At the HSE06 level, the random-alloy phase of NbV0.25P0.75O5 in Pnma, No. 62 shows a computed band gap with spin-orbit coupling of 3.82 eV, a computed least direct gap of 3.85 eV and a computed gap bowing of -1.03 eV. According to HSE06, the random-alloy phase of ZrGe0.5Si0.5O4 in I41/a, No. 88 has a computed band gap with spin-orbit coupling of 5.88 eV, a computed least direct gap of 6.11 eV and a computed gap bowing of 0.23 eV. According to HSE06, a random alloy of Hf0.367Zr0.633S3 in P21/m has a computed band gap with spin-orbit coupling of 1.96 eV, a computed least direct gap of 2.04 eV and a computed gap bowing of 0.05 eV. According to r²SCAN+rVV10, TaPtS5 in Cmcm has a computed band gap with spin-orbit coupling of 0.00 eV. According to HSE06, the random-alloy phase of Cu0.375Ag0.625GaSe2 in I-42d, No. 122 has a computed band gap with spin-orbit coupling of 1.28 eV and a computed gap bowing of 0.30 eV. According to HSE06, a random alloy of Y0.75In1.25O3 in Ia-3 has a computed band gap with spin-orbit coupling of 3.53 eV. At the HSE06 level, the random-alloy phase of Ba1.25Sr0.75SiO4 in Pnma, No. 62 (remark: The cell didn't keep the structure that is given, since the atoms of one kind of site moved 0.26 Å together, so its values are those of a distorted form) shows a computed band gap with spin-orbit coupling of 6.29 eV. According to HSE06, a random alloy of Mg0.875Zn0.125SiP2 in I-42d has a computed band gap with spin-orbit coupling of 2.00 eV and a computed gap bowing of -0.08 eV.